Simulation summary

Task: estimate the r2SCAN-D4//ωB97X-D3(BJ) result for the gas-phase dissociation Sc(vinyl)3 → Sc(vinyl)2 + C2H3 (remark: not checked against measurements).
Answer: BDE(0 K) 3.41 eV

Q: What does r2SCAN+rVV10 give for the band of the antisymmetric N-H stretch of weakly hydrogen-bonded NH2 bonded to Hf and Si (2 modes per cell) at the reacting site after the step N-HfCl3* + N2H4 → N-HfCl2(NHNH2)* + HCl (earlier: HfCl4 binds at N-H and loses Cl as HCl) on (0001)-oriented β-Si3N4 with 6.0 NH2 and 6.0 NH surface species per nm² (1.5 nm² per periodic cell) (remark: such values missed their lab check in r2SCAN+rVV10; the product may have lower forms; rough for a hydrogen-bonded group)?
A: The 0→1 transition wavenumber (Morse oscillator estimate) is 3386 cm-1.

Task: estimate the r2SCAN ΔSCF on r2SCAN+rVV10 geometries result for an O atom (in C2H6InO3; bonded to H and O; donating an H bond to O) of the adsorbed product of the step O-InMe2* + O3 → O-InMe(CH2-OOOH)* (earlier: InMe3 binds at O-H and loses Me as CH4) on hydroxylated bixbyite In2O3(111) surface with 3.4 bridging OH groups per nm² (adsorbed at a surface density of 0.56 × 10¹⁴ per cm²) (remark: its lab check passed, but had no case like this; the product may have lower forms; less sure, as electrons probably drifted into a level that the hole pulls down).
Answer: O 1s BE (vs. E_vac of the adsorbate-free surface, one-point calibration to experiment) 537.58 eV, O 1s CLS relative to the substrate component 3.71 eV and ΔBE_final(O 1s) vs. substrate peak 0.64 eV

Task: estimate the HSE result for an N vacancy near the interface of SiO2 on Si3N4 (model 2) (4.9 Å into a-Si3N4 from interface 2, 3 Si neighbors, EF = E_VBM(a-Si3N4), N2 molecule reference) (remark: one site in one model; not converged with the cell's size; not checked against measurements).
Answer: formation energy (q = 0) 3.80 eV, formation energy (q = -2) 10.01 eV and formation energy (q = -3) 13.16 eV